SnGe10Si (space group Cm, No. 8), Si_i× defect, 36-atom cell, μ_i = μ_i(pure element); optB86b-vdW (remark: doubtful: it includes the strain energy of another functional's geometry); formation energy E_f: 2.8 eV
Pb3S2Se (space group P4/mmm, No. 123), V_Pb× defect (next to 6 S), 24-atom cell, μ_i = μ_i(pure element); hybrid DFT (HSE06) (remark: doubtful: it includes the strain energy of another functional's geometry); formation energy E_f: 3.0 eV
AgSn5 (space group Fmmm), neutral Sn vacancy (10-fold site), 24-atom cell, Ag-rich; hybrid DFT (HSE06) (remark: doubtful: it includes the strain energy of another functional's geometry); formation energy E_f: 0.4 eV
Ta2Pt9Al (space group P4/mmm, No. 123), V_Pt× defect (site 2 of 4), 24-atom cell, μ_i = μ_i(pure element); DFT-PBEsol; formation energy E_f: 1.9 eV
Ti12InSn3 (space group Pmmm, No. 47), V_Ti× defect (site 1 of 5), 32-atom cell, μ_i = μ_i(pure element); hybrid DFT (HSE06) (remark: doubtful: it includes the strain energy of another functional's geometry); formation energy E_f: 1.5 eV
CaAuAl4Ge2 (space group R-3m, No. 166), C_i× defect, 32-atom cell, μ_i = μ_i(pure element); r2SCAN+SOC; formation energy E_f: 3.0 eV
UIr2Si2 (space group I4/mmm, No. 139), V_U× defect, 30-atom cell, μ_i = μ_i(pure element); DFT-PBEsol; formation energy E_f: 3.1 eV
In6P3As2Sb (space group Pm, No. 6), As_i× defect, 24-atom cell, μ_i = μ_i(pure element); OFR2 (remark: doubtful: it includes the strain energy of another functional's geometry); formation energy E_f: 2.0 eV
CuTiGe (space group P63mc, No. 186), V_Cu× defect, 36-atom cell, μ_i = μ_i(pure element); DFT (r2SCAN); formation energy E_f: 0.2 eV
Fe4CoAl5 (space group P4/mmm), neutral O interstitial, 40-atom cell, from the pure elements; DFT (r2SCAN) (remark: doubtful); formation energy E_f: -2.3 eV
ordered In0.875Ga0.125Se0.875S0.125 (space group Pm, No. 6), V_In× defect (site 5 of 7), 32-atom cell, μ_i = μ_i(pure element); DFT (LDA); formation energy E_f: 2.5 eV
In3N2As (space group Cm, No. 8), V_As× defect (site 1 of 2), 36-atom cell, μ_i = μ_i(pure element); DFT-PBEsol; formation energy E_f: 1.0 eV
HfTi2MoN4 (space group P-3m1), neutral Hf-on-Ti antisite, 32-atom cell, from the pure elements; PET-OMat-S (machine-learned potential); formation energy E_f: 0.2 eV
ScSnO2 (space group R-3m, No. 166), V_Sn× defect, 28-atom cell, μ_i = μ_i(pure element); DFT-PBEsol; formation energy E_f: 1.0 eV
MgLu2TiO6 (space group P21/c, No. 14), Li_i× defect, 40-atom cell, μ_i = μ_i(pure element); PET-OMat-S (machine-learned potential); formation energy E_f: 0.5 eV
NaSr4B3N6 (space group Im-3m, No. 229), Sr_i× defect, 28-atom cell, μ_i = μ_i(pure element); PET-OMat-S (machine-learned potential); formation energy E_f: 5.6 eV
Y3NiGa3Si2 (space group P31m, No. 157), V_Y× defect, 27-atom cell, μ_i = μ_i(pure element); PET-OMat-S (machine-learned potential); formation energy E_f: 3.2 eV
La2AgZn4Ge3 (space group P-4m2, No. 115), Zn_La× defect, 30-atom cell, μ_i = μ_i(pure element); optB88-vdW (remark: doubtful: it includes the strain energy of another functional's geometry); formation energy E_f: 3.5 eV
Ca2MgPt4Ge3 (space group C222, No. 21), V_Ca× defect, 30-atom cell, μ_i = μ_i(pure element); DFT-PBEsol; formation energy E_f: 3.3 eV
Mg3Zn4S5Se2 (space group R3m, No. 160), Cu_i× defect, 42-atom cell, μ_i = μ_i(pure element); r2SCAN+SOC (remark: doubtful: it includes the strain energy of another functional's geometry); formation energy E_f: 3.1 eV
CsLaPbF6 (space group P3, No. 143), Li_i× defect, 27-atom cell, μ_i = μ_i(pure element); PET-OMat-S (machine-learned potential); formation energy E_f: -0.3 eV
La2Au6Al (space group P-3m1, No. 164), Au_i× defect, 27-atom cell, μ_i = μ_i(pure element); hybrid DFT (HSE06) (remark: doubtful: it includes the strain energy of another functional's geometry); formation energy E_f: 0.8 eV
Mg3PdGa2Al3 (space group P31m, No. 157), V_Mg× defect, 27-atom cell, μ_i = μ_i(pure element); rMS-RPBEl (remark: doubtful: it includes the strain energy of another functional's geometry); formation energy E_f: 1.5 eV
MgPt4PdSb (space group P4/mmm, No. 123), Pd_Mg× defect, 28-atom cell, μ_i = μ_i(pure element); hybrid DFT (HSE06) (remark: doubtful: it includes the strain energy of another functional's geometry); formation energy E_f: 2.8 eV